{"formula": "NiCu (11-20)", "sg": "P-6m2", "case": "4.9 Å film", "xc": "optB88-vdW", "remark": "doubtful", "total magnetic moment per atom [μB/atom]": 0.17}
{"formula": "Rb4MoSe2S2", "sg": "Cmm2", "xc": "r2SCAN+rVV10", "total magnetic moment per atom [μB/atom]": 0.22}
{"formula": "L12 Fe3Ga (111)", "case": "8.4 Å film", "xc": "DFT-r2SCAN", "total magnetic moment per atom [μB/atom]": 1.93}
{"formula": "FeSb2", "case": "(010)-cut slab, about 10 Å thick, with Sn for the outermost Sb", "xc": "revPBE", "total magnetic moment per atom [μB/atom]": 0.59}
{"formula": "V2Pt5NiSi8", "sg": "Pm", "xc": "DFT-PBEsol", "total magnetic moment per atom [μB/atom]": 0.06}
{"formula": "H4FeMnO4", "sg": "P2/m", "xc": "DFT (LDA)", "remark": "not the ground state", "total magnetic moment per atom [μB/atom]": 0.90}
{"formula": "Ti2CrN3", "sg": "C2/m", "xc": "DFT (LDA)", "total magnetic moment per atom [μB/atom]": 0.31}
{"formula": "TiAuCu2", "sg": "P4/mmm", "case": "(110) surface, 8.9 Å film", "xc": "BLYP", "total magnetic moment per atom [μB/atom]": 0.11}